First-principles data

Calculations on MgHg3O4 (I4/mmm) with MACE-MPA-0 (machine-learned potential) yield a lowest optical phonon at the zone centre (negative if imaginary) of 43.89 cm⁻¹.

Calculations on CuHgInTe3 (Cm, no. 8) with r2SCAN yield a lowest optical phonon at the zone centre (negative if imaginary) of 28.17 cm⁻¹, a mean lattice thermal conductivity at 300 K of 1.952 W/(m K) and a mean lattice thermal conductivity at 300 K with a single isotope of each element of 1.960 W/(m K).

Calculations on Ti2ZnAl3 (R-3m, no. 166) with PBEsol yield a lowest optical phonon at the zone centre (negative if imaginary) of 96.47 cm⁻¹.

With r2SCAN+D3(BJ), we obtain for Nb3S5Te (Cm, no. 8) a lowest optical phonon at the zone centre (negative if imaginary) of 91.87 cm⁻¹.

Calculations on MgScZr (P3m1, no. 156) with r2SCAN yield a lowest optical phonon at the zone centre (negative if imaginary) of 102.1 cm⁻¹, a resistivity from phonons at 300 K (in the basal plane) of 97.79 μΩ cm, a resistivity from phonons at 300 K (along c) of 222.8 μΩ cm, an electron-phonon coupling constant λ of 0.675 and an electrons' mean free path at 300 K of 1.880 nm.

Calculations on Ni4Au (R-3m, no. 166) (at 4 GPa) with r2SCAN yield a lowest optical phonon at the zone centre (negative if imaginary) of 57.00 cm⁻¹.

With PBEsol, we obtain for rock-salt BaTe (-1.5% equibiaxial strain in (110)) a lowest optical phonon at the zone centre (negative if imaginary) of 94.32 cm⁻¹, a mean lattice thermal conductivity at 300 K of 8.643 W/(m K) and a mean lattice thermal conductivity at 300 K with a single isotope of each element of 8.870 W/(m K).

With r2SCAN+D3(BJ), we obtain for Cs2NaGaH6 (Fm-3m, no. 225) a lowest optical phonon at the zone centre (negative if imaginary) of 83.01 cm⁻¹, a mean electronic relative permittivity of 3.784, a long-wavelength refractive index (mean over directions) of 1.945 and a birefringence (extraordinary less ordinary index) of 0.000.

With AM05, we obtain for Cd3HgTe4 (R3m, no. 160) a lowest optical phonon at the zone centre (negative if imaginary) of 23.34 cm⁻¹.

Calculations on BiMoN3 (Cmcm, no. 63) (-3% equibiaxial strain in (001)) with PET-OMat-S (machine-learned potential) yield a lowest optical phonon at the zone centre (negative if imaginary) of 66.15 cm⁻¹.

Calculations on B2PSb (R3m, no. 160) (+4.5% equibiaxial strain in (0001)) with PBEsol yield a lowest optical phonon at the zone centre (negative if imaginary) of 145.1 cm⁻¹, a mean lattice thermal conductivity at 300 K of 74.35 W/(m K), a lattice thermal conductivity along the c axis at 300 K of 77.47 W/(m K) and a mean lattice thermal conductivity at 300 K with a single isotope of each element of 79.94 W/(m K).

With PET-OMat-S (machine-learned potential), we obtain for Ba2GaAl (R3m, no. 160) a lowest optical phonon at the zone centre (negative if imaginary) of 48.41 cm⁻¹.